{"compound": "otherwise H-passivated (110) surface of Si", "system": "band of the Si-H stretch of SiH bonded to three Si (3 modes per cell) at the reacting site after the step AsH3(g) → AsH2* + H* (at two bonded surface atoms (bare Si and bare Si)), cell area 1.3 nm²", "method": "r2SCAN+rVV10", "remark": "the product may have lower forms", "harmonic frequency ω of the band's lowest-frequency mode [cm-1]": 2140, "harmonic wave number of the uppermost mode in the band [cm-1]": 2173}
{"compound": "hydroxylated tetragonal SrTiO3(001), SrO-ended, with 3.3 OH that bridge two Sr and 3.3 lattice OH per nm²", "system": "band of the O-H stretch of hydrogen-bonded OH bonded to two Sr and Ti (4 modes per cell), 1.2 nm² cell", "method": "r2SCAN+rVV10", "remark": "such values missed their lab check in r2SCAN+rVV10; the real surface's full reconstruction is left out", "harmonic frequency ω of the band's lowest-frequency mode [cm-1]": 2767, "harmonic wave number of the uppermost mode in the band [cm-1]": 2787}
{"compound": "AlN(101̄0) surface with each top-layer Al capped by one NH₂ and each top-layer N by one H", "system": "band of the scissor of NH2 bonded to Al (4 modes per cell) at the reacting site before the step N-H* + Hf(NMe2)4 → N-Hf(NMe2)3* + HNMe2, cell area 0.9 nm²", "method": "r2SCAN+rVV10", "harmonic frequency ω of the band's lowest-frequency mode [cm-1]": 1558, "harmonic wave number of the uppermost mode in the band [cm-1]": 1586}
{"compound": "hydroxylated w-ZnO(101̄0) with terminal OH, bridging OH and H₂O coverages of 3.0, 3.0 and 3.0 nm⁻² respectively", "system": "band of the scissor of OH2 bonded to Zn (4 modes per cell), cell area 1.3 nm²", "method": "r2SCAN+rVV10", "remark": "such values missed their lab check in r2SCAN+rVV10", "harmonic frequency ω of the band's lowest-frequency mode [cm-1]": 1689, "harmonic wave number of the uppermost mode in the band [cm-1]": 1693}
{"compound": "amorphous SiO2 with 4.1 OH per nm²", "system": "band of the O-H stretch of OH bonded to Si (2 modes per cell) at the reacting site before the step O-H* + SiMe3Cl → O-SiMe3* + HCl, 1.5 nm² cell", "method": "r2SCAN+rVV10", "remark": "such values missed their lab check in r2SCAN+rVV10; one small patch, and a learned potential made the glass", "harmonic frequency ω of the band's lowest-frequency mode [cm-1]": 3844, "harmonic wave number of the uppermost mode in the band [cm-1]": 3850}
{"compound": "β-Si₃N₄(0001) covered with NH₂ (6.0 nm⁻²) and NH (6.0 nm⁻²)", "system": "band of the antisymmetric deformation of CH3 bonded to N (4 modes per cell) at the reacting site after the step N-H* + SiMe3(NMe2) → N-SiMe2(NMe2)* + CH4, cell area 1.5 nm²", "method": "r2SCAN+rVV10", "remark": "such values missed their lab check in r2SCAN+rVV10; the product may have lower forms", "harmonic frequency ω of the band's lowest-frequency mode [cm-1]": 1462, "harmonic wave number of the uppermost mode in the band [cm-1]": 1507, "harmonic wavenumber for polarization perpendicular to the surface [cm-1]": 1493, "harmonic wavenumber ν̃ probed by an in-plane electric field [cm-1]": 1481}
{"compound": "GaN(0001), with three Cl for every four top Ga atoms", "system": "band of the Ga-Cl stretch of Cl bonded to Ga (mixed with the motion of the slab's own bonds; 3 modes per cell), cell area 1.0 nm²", "method": "r2SCAN+rVV10", "remark": "the slab has an unscreened polarization field; less sure, as it couples to atoms that were held", "harmonic frequency ω of the band's lowest-frequency mode [cm-1]": 390, "harmonic wave number of the uppermost mode in the band [cm-1]": 412, "harmonic wavenumber for polarization perpendicular to the surface [cm-1]": 412, "harmonic wavenumber ν̃ probed by an in-plane electric field [cm-1]": 390}
{"compound": "Ru(0001), with a quarter layer of O in hcp hollows (2×2)", "system": "band of the symmetric Ru-O stretch of O bonded to three Ru (mixed with the motion of the slab's own bonds; 4 modes per cell), cell area 1.0 nm²", "method": "r2SCAN+rVV10", "remark": "such values missed their lab check in r2SCAN+rVV10", "harmonic frequency ω of the band's lowest-frequency mode [cm-1]": 520, "harmonic wave number of the uppermost mode in the band [cm-1]": 539}
{"compound": "hydroxylated (1̄11) face of monoclinic-phase ZrO₂ with singly coordinated OH at 2.3 nm⁻², bridging OH at 2.3 nm⁻² and molecular H₂O at 2.3 nm⁻²", "system": "band of the bend of OH bonded to two Zr (the lower in wavenumber of 2 such; 3 modes per cell), cell area 1.3 nm²", "method": "r2SCAN+rVV10", "remark": "such values missed their lab check in r2SCAN+rVV10", "harmonic frequency ω of the band's lowest-frequency mode [cm-1]": 744, "harmonic wave number of the uppermost mode in the band [cm-1]": 753}
{"compound": "hydroxylated MgO(111), with 13.1 bridging OH per nm²", "system": "band of the rock of CH3 bonded to Si (the highest in wavenumber of 3 such; 3 modes per cell) at the reacting site after the step O-H* + SiMe3(NMe2) → O-SiMe3* + HNMe2, cell area 0.9 nm²", "method": "r2SCAN+rVV10", "remark": "such values missed their lab check in r2SCAN+rVV10; the product may have lower forms", "harmonic frequency ω of the band's lowest-frequency mode [cm-1]": 826, "harmonic wave number of the uppermost mode in the band [cm-1]": 835}
{"compound": "OH-terminated α-Al₂O₃(0001) with 15.3 bridging OH nm⁻²", "system": "band of the Al-O stretch of OH bonded to two Al (mixed with the bend of OH bonded to two Al; 2 modes per cell) at the reacting site after the step O-H* + O-MoF5* → (O)2MoF4* + HF (earlier: MoF6 binds at O-H and loses F as HF), cell area 1.4 nm²", "method": "r2SCAN+rVV10", "remark": "such values missed their lab check in r2SCAN+rVV10; the product may have lower forms; less sure, as it couples to atoms that were held", "harmonic frequency ω of the band's lowest-frequency mode [cm-1]": 701, "harmonic wave number of the uppermost mode in the band [cm-1]": 713}
{"compound": "H-terminated Si₀.₅Ge₀.₅(100)-(2×1) (one H per dimer atom)", "system": "band of the bend of GeH bonded to Ge and two Si (2 modes per cell) at the reacting site after the step Si-H* + Hf(NMe2)4 → Si-Hf(NMe2)3* + HNMe2, cell area 1.2 nm²", "method": "r2SCAN+rVV10", "remark": "one random arrangement of the alloy; the product may have lower forms", "harmonic frequency ω of the band's lowest-frequency mode [cm-1]": 550, "harmonic wave number of the uppermost mode in the band [cm-1]": 576}